Simulation summary

monoclinic PtSO$_4$ (platinum(II) sulfate) [C2/c]; HSE06; lattice thermal conductivity along a at 300 K by the Boltzmann equation in HSE06 14.11 W/(m K); lattice thermal conductivity along b at 300 K by the Boltzmann equation in HSE06 9.83 W/(m K); lattice thermal conductivity along c at 300 K by the Boltzmann equation in HSE06 12.13 W/(m K); free path beyond which half of the heat is carried at 300 K by the Boltzmann equation in HSE06 72.0 nm; mean lattice thermal conductivity with one isotope of each element at 300 K by the Boltzmann equation in HSE06 11.88 W/(m K); share of the heat-carrying phonons' scattering that is by four-phonon collisions at 300 K by the Boltzmann equation in HSE06 22.3 %
orthorhombic Ba$_2$BiInS$_5$ [Cmc2$_1$]; AMSET without the carriers' screening of phonons (r2SCAN's bands fitted to HSE06's, with spin-orbit coupling); mobility of electrons at 900 K by AMSET 2 cm²/(V s); peak power factor with electrons at 900 K by AMSET 4.2 μW/(cm K²); Seebeck coefficient with 10¹⁹ electrons per cm³ at 900 K by AMSET -480 μV/K; peak figure of merit with electrons at 900 K for an assumed lattice 0.32; mobility of electrons at 900 K by AMSET along the second-best axis 1 cm²/(V s); rate at which polar phonons scatter electrons in the pure crystal at 900 K 654.4 per ps
1T-rhodium ditelluride [P-3m1]; optB86b-vdW; net magnetic moment 0.00 μB/atom
tetragonal AgInSnSe$_4$ [I-4]; r2SCAN+rVV10; lattice thermal conductivity in its best direction at 300 K by the Boltzmann equation in r2SCAN 2.04 W/(m K)
Mg3ZnSe4 [P-43m]; r2SCAN, Reuss's bound at 300 K; Reuss bulk modulus at 300 K by r2SCAN 51.6 GPa
orthorhombic Mg$_3$Zn$_2$Ga$_3$ [Pmmm], (010) facet; r²SCAN; surface energy 0.77 J/m2
trigonal BaCa$_2$Sb$_2$ [P-3m1]; r2SCAN+rVV10; volume 38.5 Å³/atom
rhombohedral CaMnO$_2$ [R-3m]; r²SCAN (remark: without LO-TO splitting); highest zone-center phonon frequency 490 cm-1